Calculated properties

Formula; Space group; Case; Method; Remark; Result
wurtzite GaN; -; zinc interstitial, neutral, defect concentration 1 × 10²⁰ cm⁻³; PBEsol (partly with r²SCAN force constants) + T-matrix and Boltzmann transport; the same calculation in r2SCAN missed its lab check; "mean phonon-defect scattering rate (1 THz) 0.14 ns⁻¹; mean phonon-defect scattering rate (1.5 THz) 0.94 ns⁻¹; mean phonon-defect scattering rate (2 THz) 4.8 ns⁻¹; mean phonon-defect scattering rate (3 THz) 130 ns⁻¹; mean phonon-defect scattering rate (4 THz) 110 ns⁻¹; mean phonon-defect scattering rate (6 THz) 99 ns⁻¹"
InGaZnO4; P2/m; vacant gallium site complexed with a substitutional silicon impurity at the gallium site, ordered-cation model, N↑ − N↓ equivalent to 1 μB at q = +1 and 0 μB at q = 0; DD-r²SCAN; "one charge is never the lowest (negative U); such barriers missed their lab check, and real ones can be far lower"; "classical capture barrier from the configuration-coordinate curves (electron capture at charge +1) 0.01 eV; Marcus capture barrier (electron capture at charge +1) 0.02 eV; Marcus capture barrier (hole capture at charge 0) 0.06 eV"
MgZnSe2; P-4m2; interstitial Ta, an ordered alloy; r²SCAN+rVV10 with HSE06 band edges; a lower state may be missing; "zero phonon line (hole capture at charge +1) 2.03 eV; relaxation energy (hole capture at charge +1) 0.64 eV; mean phonon energy (hole capture at charge +1) 18 meV; lower bound on the Huang Rhys factor (hole capture at charge +1) 35.2; classical barrier to nonradiative capture (hole capture at charge +1) 0.75 eV; emission width at 300 K (hole capture at charge +1) 0.44 eV"
the reaction Ru(Me-amd)2* → Ru(CH3NC(CH3)NCH2)(Me-amd)* + H* on Ru(10-15); -; Me-amd: N,N'-dimethylacetamidinate; rev-vdW-DF2; the barrier may be far too high, as the path may not begin at the reactant's lowest pose; "C-H distance in the transition state (breaking bond) 1.42 Å; magnitude of the transition state's imaginary frequency (rigid slab) 917 cm-1; net Bader charge on the adsorbate in the transition state -0.77 e; zero-point correction to the forward barrier -0.16 eV"
Ga–O bond cleavage in the Ga silicate cluster model [Ga(OH)3-OSi(OH)3]⁻ by HF2⁻ in aqueous solution; -; 3 additional explicit water molecules, 1 M etchant, pathway in which the metal first binds the incoming group; ωB97M-V/SMD//B3LYP-D4; "this method missed its lab check; continuum solvation is poor at so high a charge; the metal has fewer neighbors than in many solids, so may react far more easily than its film; the metal may hold too few waters; ωB97M-V's barriers on metals are below measured ones; forms with a further bridge, which can be much lower, were left out"; "Gibbs energy barrier at 25 °C (largest rise from the reactants or any minimum reached first) 36.1 kJ/mol; log10 of the Eyring rate per bond in s⁻¹ (25 °C, 1 mol/L of etchant) 6.5"
initially bare Nb(110), after adsorbing 13.0 Br per nm²; -; reaction 1/2 Br2(g) → Br(surface), 0.92 nm² cell; rev-vdW-DF2//r²SCAN+rVV10; "r2SCAN+rVV10 missed its lab check; a rebuilt layer, which a real surface needn't reach"; "mean reaction energy (from zero up to this coverage) -2.16 eV; mean reaction energy (from 9.8 per nm² up to this coverage) -1.02 eV"
zinc-blende GaAs; F-43m; vacant gallium site complexed with a substitutional tellurium impurity at the arsenic site, ground-state configuration in each charge state; DD-r²SCAN; -; "relaxation volume (charge -2, Fermi level at the valence band top) -4.3 Å³; relaxation volume (charge -2, Fermi level at the conduction band bottom) -40.8 Å³; slope of the formation energy with tensile biaxial strain in the (001) plane (charge -2, Fermi level at the valence band top) 23 meV/%; slope of the formation energy with tensile strain under uniaxial stress along [110] (charge -2, Fermi level at the valence band top, minimum over orientations) 5 meV/%; slope of the formation energy with tensile strain under uniaxial stress along [110] (charge -2, Fermi level at the valence band top, maximum over orientations) 17 meV/%"
H-free amorphous silicon oxycarbide with 9 at.% C (Si42C10O64 model); -; reaction Si-C + H2S → Si-SH + H-C of one molecule with one Si-C bond, reaction at Si having 2 Si–O and 2 Si–C bonds, cleaving a representative 1.88 Å bond to C that is 4-fold coordinated by Si at 87°, 109° and 139° to the cleaved bond; PBE0-D3(BJ) on r²SCAN+rVV10 geometries; the glass is a bond-switching model; "theoretical gap of the cell at Γ (before the molecule comes) 6.84 eV; theoretical gap of the cell at Γ (with the molecule beside it, before it reacts) 5.82 eV; theoretical gap of the cell at Γ (at the transition state) 5.20 eV; theoretical gap of the cell at Γ (in the product) 5.82 eV"
amorphous In-Ga-Zn oxide (In:Ga:Zn = 2:1:2); -; O atom (bonded to 2 In and 2 Ga at 1.91 to 2.38 Å), defect-free, quenched sample 7; r²SCAN with semicore states; "such values missed their lab check; a learned potential made the glass"; quadrupole coupling C_Q of ¹⁷O 3.18 MHz
reaction WH2Cp2(g) + 20 N2O(g) → W(s) + 10 CO2(g) + 6 H2(g) + 20 N2(g); -; -; ωB97M-V with measured sublimation enthalpies; this method missed its lab check; reaction enthalpy at 298 K -61.32 eV
amorphous SiO2 with 4.1 OH/nm²; -; "band of the Si-O stretch of O bonded to Hf and Si (mixed with the antisymmetric Hf-O stretch of O bonded to Hf and Si; Si-O stretch of OH bonded to Si; the lower in wavenumber of 2 such; one mode per cell) at the reacting site after the step O-H* + O-HfI3* → (O)2HfI2* + HI (earlier: HfI4 binds at O-H and loses I as HI), simulation cell of 1.5 nm²"; r²SCAN+rVV10; "not checked against measurements; one small patch, and a learned potential made the glass; the product may have lower forms"; infrared intensity (per cell, field normal to the surface) 0.3 km/mol
ZnO:Mn (P63mc, [Mn] = 1.2×10²¹ cm⁻³, 2.78% of Zn sites); -; neutral dopants in a periodic supercell, undoped r2SCAN lattice parameters, without SOC; LAK on r²SCAN geometries; not checked against measurements; "band velocity relative to the undoped band's (corrected for the array's band folding, conduction band, at the level that one electron per dopant would reach) 1; spectral weight kept by the unfolded band (conduction band, at the level that one electron per dopant would reach) 99 %; share of the band on Mn (conduction band, at the level that one electron per dopant would reach) 1.1 %; share of the band on the replaced atom before doping (conduction band, at the level that one electron per dopant would reach) 1.2 %"
amorphous Ga-Zn oxide (Ga:Zn = 1:5); -; "H atom (neighbours Zn at 1.74 Å (which has 3 O), Zn at 1.80 Å (3 O), Ga at 2.15 Å (3 O); nearest O at 2.55 and 2.60 Å) at an O vacancy holding one H (charge 0; as H on metal; the missing O was bonded to 1 Ga and 2 Zn; nearest metals Ga at 1.6 Å, Zn at 1.9 Å, Zn at 1.9 Å, Zn at 2.9 Å and Ga at 3.2 Å)"; r²SCAN; "not checked against measurements; a learned potential made the glass; it may ionize in a larger cell; this form is never the stable one in HSE06"; "isotropic ¹H hyperfine coupling 215 MHz; principal ¹H hyperfine value (smallest in size) 210 MHz; principal ¹H hyperfine value (middle in size) 212 MHz; principal ¹H hyperfine value (largest in size) 224 MHz"
β-Si3N4(0001) with respective NH2 and NH surface densities of 6.0 and 6.0 nm⁻²; -; reaction N-H* + Al2Me6 → N-Al2Me5* + CH4 (first ligand exchange), simulation cell of area 1.50 nm²; r²SCAN+rVV10; -; "zero-point correction to the activation barrier (from the adsorbed state) -0.13 eV; zero-point correction to the transition-state energy (relative to the separated reactants) -0.13 eV; zero-point correction to the reaction energy (from the separated reactants to the separated products) -0.07 eV"
RuAl; Pm-3m; randomly placed Hf atoms on Al sites, c = 11.8/100 per lattice site, or 24% relative to Al sites only, static ions, directional average; r²SCAN + Kubo-Greenwood on PBEsol geometries; -; "residual resistivity 40.4 μΩ cm; residual resistivity per defect concentration 3.4 μΩ cm per % of sites"
In-Ga-O in the amorphous phase (In:Ga at. ratio 1:5); -; "Ga atom (bonded to 5 O; to 6 O without the defect; 2.20 Å from the defect) at an O vacancy holding two H (charge +2; as one H on metal and a hydroxyl; the missing O was bonded to 3 Ga; nearest metals Ga at 1.9 Å, Ga at 2.2 Å, Ga at 2.3 Å, In at 3.5 Å and Ga at 3.7 Å)"; r²SCAN; "such values missed their lab check; a learned potential made the glass"; "quadrupole coupling C_Q of ⁷¹Ga 7.6 MHz; field-gradient asymmetry η 0.79"